Q: What does BEEF-vdW on rev-vdW-DF2 geometries give for an ordered monolayer of the carboxylic acid C7H6O2 (R-COOH → RCOO* + ½ H2, R = phenyl) on bare WC(0001), ending in W (2-molecule cell, 3.9 molecules/nm²) (remark: not checked against measurements; a carboxylate has bent over, and binds through its carbon too; a ring has leant over, and binds through its carbons)?
A: The reaction energy per molecule (from the uncoated surface and the gas, negative if favourable) is -1.97 eV.

Task: estimate the DFT (r2SCAN) result for the polar Pca2₁ phase of HfO2 with 3.12 cat.% Be and compensating vacancies on 1.56% of O sites ((111) film, -2% biaxial strain, Hf31BeO63 SQS cell, single domain, axis 1 = long axis, axis 3 ∥ P (fluorite reference)) (remark: not checked against measurements).
Answer: piezoelectric constant e33 -1.73 C/m², piezoelectric constant e31 -1.32 C/m², piezoelectric constant e32 -1.43 C/m², piezoelectric constant e15 -0.13 C/m² and piezoelectric constant e24 0.59 C/m²